Calculated properties

[PET-MAD-S 1.6 (machine-learned potential)] InGaO₃ [No. 169], -3% strain applied along the [0001] axis: E_strain = 3.427 meV atom⁻¹, σ (uniaxial, tension positive) = -2.200 GPa
[PBEsol] MgPbSn₂Se₄ [No. 10], shear strain of +1.8% between the [100] and [010] directions: E_strain = 0.718 meV atom⁻¹, shear stress = 0.501 GPa
[MACE-MPA-0 (machine-learned potential)] ScAu₂O₄ [No. 88]: C44 = 32.00 GPa, VRH Poisson's ratio = 0.361, v_L (polycrystal) = 4.398 km s⁻¹, S-wave velocity of the polycrystalline material = 2.053 km s⁻¹, Debye temperature from elastic constants = 299.2 K
[r2SCAN] V11Mo [Immm], +1.5% uniaxial strain along [010]: density of states within about 0.4 eV of the Fermi energy = 1.484 states/eV per atom, E_strain = 1.762 meV atom⁻¹, σ (uniaxial, tension positive) = 2.818 GPa
[r2SCAN] SrMg₂NiF₈ [No. 10], uud spin arrangement: largest local spin magnetic moment μ_spin = 1.731 Bohr magnetons, magnetic energy difference E − E(FM start) = -0.320 meV per Ni atom
[HSE06] Zr₂VNiGe₂ [No. 115]: calculated VBM–CBM gap = 0.00 eV
[HSEsol] Fe₅Co₆Ga [No. 65]: calculated VBM–CBM gap = 0.00 eV
[r2SCAN] FePdSb [No. 129], 90-degree spiral spin configuration: net spin moment = 0.00 μB per atom
[SOGGA] VAu₃ [No. 221], constrained to the VPt₃ lattice (remark: doubtful): Hill-averaged shear modulus G_H = 40.07 GPa, Hill-averaged Young's modulus = 115.6 GPa, C11 = 349.4 GPa, VRH Poisson's ratio = 0.442, v_L (polycrystal) = 4.548 km s⁻¹, S-wave velocity of the polycrystalline material = 1.467 km s⁻¹
[PBE+U] Eu₃Ir₄Zn₇ [No. 71]: largest local spin magnetic moment μ_spin = 6.710 Bohr magnetons
[LDA] MnPtNi₂ [No. 123] (remark: doubtful): net spin moment = 1.03 μB per atom
[rev-vdW-DF2] montroydite (HgO) [Pnma], +1.5% uniaxial strain along [100], other dimensions held (remark: without LO-TO splitting): ω_max(Γ) = 554 cm⁻¹